When carbon in an interstitial position paired with fluorine in an interstitial position (Cᵢ–Fᵢ) in Si (charge 0, spin 1/2, about Cs symmetry, nucleus: F with 1 Si at 1.66 Å, part of the defect, 2.7 Å from the atom with the most spin) is calculated with HSE06 (remark: sensitive to the k-mesh; rough, as it's sensitive to the k-mesh; in a test radical the isotropic part was over 25% off the all-electron value), the isotropic part of the fluorine-19 hyperfine coupling is -8.16 MHz and the anisotropic hf coupling A_aniso of ¹⁹F (A∥ = A_iso + 2A_aniso) is 1.49 MHz.
When fluorine in an interstitial position paired with hydrogen in an interstitial position (Fᵢ–Hᵢ) in monoclinic HfO₂ (charge +1, spin 1/2, about C1 symmetry, nucleus: F with 2 O at 2.12 to 2.29 Å and 3 Hf at 2.22 to 2.48 Å, part of the defect, 2.12 Å from the atom with the most spin) is calculated with PBEsol on HSE06 geometries (remark: in a test radical the isotropic part was over 25% off the all-electron value), the isotropic part of the fluorine-19 hyperfine coupling is 260 MHz and the anisotropic hf coupling A_aniso of ¹⁹F (A∥ = A_iso + 2A_aniso) is 168 MHz.